crystal  space group  case  method  remark  result
sinoite (disilicon dinitride oxide)  -  vacant Si site, N↑ − N↓ equivalent to 1 μB at q = -3 and 0 μB at q = -4  r2SCAN  an unsure charge correction  mass-weighted displacement ΔQ between the charge states (-3/-4) 1.56 amu^½ Å; largest displacement of an atom between the charge states (-3/-4) 0.22 Å
amorphous HfO2 on amorphous InGa3Zn2O8  -  Zn atom (bonded to 3 O at 1.88 to 2.00 Å; 3.6 Å into the amorphous InGa3Zn2O8 from the interface) in a stack  HSE06 ΔSCF  atoms' shifts narrowly missed their lab check; one small model of the interface  core-level Zn 2p binding-energy shift (relative to the mean line inside the amorphous InGa3Zn2O8) 0.03 eV
3C-carborundum  F-43m, #216  silicon–carbon divacancy (Va_Si–Va_C), 3C polytype, charge +1, spin 3/2, about C3v symmetry, nucleus: Si with 4 C at 1.84 to 1.89 Å, 1.84 Å from the atom with the most spin, mean of 6 alike  r2SCAN on HSE06 geometries  a state with opposed spins is lower; not HSE06's ground state  net spin on the atom (in its Voronoi cell) 0.008 electrons
amorphous InGaZnO_x (In/Ga/Zn molar ratio 3/1/2)  -  quenched sample no. 3, free of defects  HSE06 ΔSCF on r2SCAN geometries  such values missed their lab check; a learned potential made the glass  change in the mean binding-energy difference O 1s less In 3d (relative to crystalline In2O3) 0.06 eV; change in the mean binding-energy difference O 1s less Ga 2p (relative to crystalline β-Ga2O3) -0.40 eV; change in the mean binding-energy difference O 1s less Zn 2p (relative to crystalline ZnO) -0.44 eV
P4mm PbTiO3(001) ferroelectric capacitor with RuO2-terminated SrRuO3(001) top and bottom electrodes in short circuit  -  17 cation planes thick, ending in PbO, cubic perovskite SrRuO3 strained to fit the film, abrupt single-domain model, with Ba in place of all the outermost cations at its top interface, polarized away from the top interface  TASK on r2SCAN+rVV10 geometries  not checked against measurements; sensitive to spin; a band edge is near the Fermi level in r2SCAN+rVV10, so carriers may spill into the film  out-of-plane electric field in the film (negative if it opposes the polarization) -5.1 MV/cm
Ca3Ag2Al7  R-3m  r2SCAN structure  HSE06  -  mean Fermi velocity 8.27 ×10⁵ m/s
rock salt ZnO with Cd on 8.33% of the cation sites  -  stress-free, one quasi-random Zn44Cd4O48 cell  LDA  not checked against measurements  lattice constant a 4.253 Å
rock-salt titanium(III) nitride  Fm-3m, #225  Zn at the Ti position  PBEsol  not checked against measurements  relaxation volume 1.0 Å³; slope of the formation energy with tensile biaxial strain in the (001) plane -29 meV/%; slope of the formation energy with tensile strain under uniaxial stress along [100] -12 meV/%
bare Cu(111) surface  -  reaction [C5H7O2]* + Hf(NEtMe)4 → NEtMe* + [C5H7O2]Hf(NEtMe)3* (Hf(NEtMe)4 = tetrakis(ethylmethylamido)hafnium) at a full inhibitor layer of acetylacetone (enol) (bound by Hacac → C5H7O2* + ½ H2; 2.7 per nm²), 1.48 nm² surface unit cell, gas-phase pressure of 10 Pa  transition-state theory on r2SCAN+rVV10  not checked against measurements; from a constrained structure, not a true saddle; the product can fall back, so it assumes a further step that takes 1 s; with estimated vibrations  log10 of the net rate per site in s⁻¹, ignoring competing reactions (150 °C) -9.9; log10 of the net rate per site in s⁻¹, ignoring competing reactions (250 °C) -11.1; log10 of the net rate per site in s⁻¹, ignoring competing reactions (350 °C) -12.0
a-In-Ga-O (cation ratio In:Ga = 1:2)  -  O atom (bonded to 1 In and 2 Ga; 2.71 Å from the defect) at an O vacancy holding one H (charge +1; as H on metal; the missing O was bonded to 4 Ga; nearest metals Ga at 1.8 Å, Ga at 2.0 Å, Ga at 2.2 Å, Ga at 2.2 Å and Ga at 3.3 Å)  r2SCAN  such values missed their lab check; a learned potential made the glass  quadrupole coupling C_Q of ¹⁷O 4.88 MHz; field-gradient asymmetry η 0.58
AlN (wurtzite), Y content 8.33% of all cation sites, Y in alternate (0001) layers only  -  fully relaxed Al44Y4N48 supercell, single-domain  r2SCAN  not checked against measurements  piezoelectric constant e33 1.55 C/m²; piezoelectric constant e31 -0.60 C/m²; piezoelectric constant e15 -0.35 C/m²; piezoelectric constant e31,f of a clamped film -1.10 C/m²
aqueous half-reaction [SnCl(OH)3(H2O)2] + 2 H⁺ + 2 e⁻ ⇌ [SnCl(OH)(H2O)2] + 2 H2O  -  -  ωB97M-V/SMD//B3LYP-D4 with no outer waters  this method missed its lab check; the method's mean absolute error on like measurements is 0.49 V  standard reduction potential vs SHE 0.33 V
Hf0.5Zr0.5O2 in the tetragonal P42/nmc structure with Sc replacing 18.8% of the cations, charge-balanced by vacancies on 4.69% of the O sites  -  fully relaxed Hf13Zr13Sc6O61 supercell, one special quasi-random structure  PBEsol  the same calculation in r2SCAN+rVV10 missed its lab check; the polar phase is strongly distorted; a more distorted form of the stress-free polar phase is lower; the tetragonal cell is distorted, and is tetragonal only on average; nearer to cubic than to tetragonal  energy relative to the polar Pca21 phase -30.1 meV per formula unit
bare Ru(0001) surface  -  band of the C-C stretch of CH bonded to two C and Ru (the 2nd highest in wavenumber of 4 such; one mode per cell) at the reacting site after the step aniline → NHPh* + H* (aniline dissociates at a bond to H), in-plane cell area of 1.0 nm²  rev-vdW-DF2  not checked against measurements; the product may have lower forms  infrared intensity (per cell, field normal to the surface) 0.4 km/mol
an N vacancy near the interface of Si3N4 on the polar faces of GaN  -  1.5 Å into the amorphous Si3N4 from interface 1, the Ga face, (0001), of GaN against Si3N4, at a site bonded to 1 Ga + 2 Si  HSE06  one site in one model; the defect moves or rebonds away from this site  net spin moment (charge state +1) 0.00 μB; shortest distance across the vacancy, Si-Si (charge state +1) 2.46 Å
hydroxylated α-Al2O3(0001) (15.3 bridging OH/nm²)  -  Ge atom (bonded to 2 H, and to O of the surface) of intact adsorbed GeH2, areal coverage of 0.73 per square nanometer  PBEsol ΔSCF on r2SCAN+rVV10 geometries  not checked against measurements; a 3p hole stands in for the 3d one  core-level Ge 3d5/2 binding-energy shift (relative to Ge bonded to 2 H in gaseous GeH2) -3.57 eV